Simulation summary

At the DFT-PBEsol level, CdHg2Se3(11-20) (space group P3m1, #156) (d_slab = 4.3 Å) shows a surface formation energy of 0.20 J/m2.
At the DFT (r2SCAN) level, L12 Cu3Au(111) (d_slab = 4.4 Å) (remark: doubtful: it includes the strain energy of another functional's geometry) shows a surface formation energy of 1.29 J/m2.
At the EAM (force field) level, the (110) surface of TaW (space group Pm-3m) (9.2 Å film) shows a surface formation energy of 2.21 J/m2.
At the SevenNet-0 (machine-learned potential) level, Li2Au3Sn(010) (space group C2/m, #12) (d_slab = 6.3 Å) shows a surface formation energy of 0.54 J/m2.
According to DFT-PBE, NbBSi2(11-20) (space group R3m, #160) (d_slab = 4.7 Å) (remark: doubtful: it includes the strain energy of another functional's geometry) has a surface formation energy of 1.44 J/m2.
According to DFT-PBE, ordered Sb2Se1.5Te1.5(010) (space group C2/m, #12) (d_slab = 6.2 Å) (remark: doubtful: it includes the strain energy of another functional's geometry) has a surface formation energy of 0.38 J/m2.
At the DFT (LDA) level, CuPt-ordered GaP0.5As0.5(11-20) (d_slab = 5.9 Å) (remark: doubtful: it includes the strain energy of another functional's geometry) shows a surface formation energy of 0.94 J/m2.
At the MEAM (force field) level, Ni(001) (d_slab = 5.2 Å) shows a surface formation energy of 1.94 J/m2. As measured, Ni (Fm-3m) has a mean surface energy of 2.28 J/m² (crystal-vapor).
According to DFT-PBEsol, ordered Cd0.5Zn0.5Te(110) (space group I-42d, #122) (d_slab = 8.9 Å) has a surface formation energy of 0.30 J/m2.
At the vdW-DF-cx level, MgZn2Te3(11-20) (space group P3m1, #156) (d_slab = 4.4 Å) (remark: doubtful: it includes the strain energy of another functional's geometry) shows a surface formation energy of 0.41 J/m2.
According to SevenNet-l3i5 (machine-learned potential), CrB-type SrSi(001) (d_slab = 8.1 Å) has a surface formation energy of 0.60 J/m2.
According to DFT-PBE, TiWAl4(010) (space group Amm2, #38) (d_slab = 7.7 Å) has a surface formation energy of 1.72 J/m2.
At the PET-OMat-S (machine-learned potential) level, the (11-20) surface of In2NAs (space group P3m1) (5.8 Å film) shows a surface formation energy of 0.37 J/m2.
According to DFT-PBEsol, rock-salt LuBi(001) (space group Fm-3m, #225) (d_slab = 6.1 Å) has a surface formation energy of 0.56 J/m2.
According to PET-OMAD-S (machine-learned potential), antifluorite Na2Se(110) (d_slab = 4.8 Å) has a surface formation energy of 0.35 J/m2.
According to DFT (r2SCAN), the (100) surface of BiCuSeO (space group P4/nmm) (5.8 Å film) has a surface formation energy of 0.61 J/m2.
At the WC level, K2Se3(110) (space group Cmc21, #36) (d_slab = 6.0 Å) (remark: doubtful: it includes the strain energy of another functional's geometry) shows a surface formation energy of 0.20 J/m2.
According to DFT-PBE, In2GaAl3N6(10-10) (space group P31m, #157) (d_slab = 4.9 Å) has a surface formation energy of 1.65 J/m2.
According to PET-OMat-S (machine-learned potential), YCd2(11-20) (space group P6/mmm, #191) (d_slab = 12.4 Å) has a surface formation energy of 0.93 J/m2.
At the DFT (LDA) level, ordered Sn0.25Si0.75C(11-20) (space group P3m1, #156) (d_slab = 8.1 Å) (remark: doubtful: it includes the strain energy of another functional's geometry) shows a surface formation energy of 2.40 J/m2.
At the PET-OMat-S (machine-learned potential) level, the (010) surface of Ni2GeSi (space group P21/m) (5.1 Å film) shows a surface formation energy of 1.46 J/m2.
At the PET-OMAD-S (machine-learned potential) level, ordered PtGe0.5Si0.5(100) (space group Pmma, #51) (d_slab = 7.5 Å) shows a surface formation energy of 0.72 J/m2.
According to DFT-PBE, IrCo4(100) (space group C2/m, #12) (d_slab = 7.3 Å) has a surface formation energy of 2.21 J/m2.
At the DFT-PBEsol level, IrCoGeSi(100) (space group P21, #4) (d_slab = 9.2 Å) shows a surface formation energy of 1.88 J/m2.
At the DFT-PBEsol level, B4N3P(010) (space group Cm, #8) (d_slab = 4.1 Å) shows a surface formation energy of 1.19 J/m2.
According to DFT (LDA), Be2Cd2HgTe5(11-20) (space group R3m, #160) (d_slab = 6.4 Å) has a surface formation energy of 0.31 J/m2.
According to PET-OMat-S (machine-learned potential), Y2GaInN4(11-20) (space group R-3m, #166) (d_slab = 5.0 Å) has a surface formation energy of 1.72 J/m2.
At the DFT-PBEsol level, cubic SrF2(111) (space group Fm-3m, #225) (d_slab = 10.0 Å) shows a surface formation energy of 0.38 J/m2. In experiments on the (111) surface of SrF2 (Fm-3m), the surface energy is 0.356 J/m² (single crystal, (111) face, cleavage).
According to DFT-PBEsol, Al6AsP2Sb3(010) (space group Cm, #8) (d_slab = 18.6 Å) has a surface formation energy of 0.62 J/m2.
At the PET-OMat-S (machine-learned potential) level, Al2NP(11-20) (space group P3m1, #156) (d_slab = 8.7 Å) shows a surface formation energy of 0.32 J/m2.
According to DFT-PBEsol, beta-NaFeO2-type MgSiN2(100) (d_slab = 10.6 Å) has a surface formation energy of 2.02 J/m2.
According to DFT-PBEsol, the (11-20) surface of InAlN2 (space group P3m1) (9.9 Å film) has a surface formation energy of 1.47 J/m2.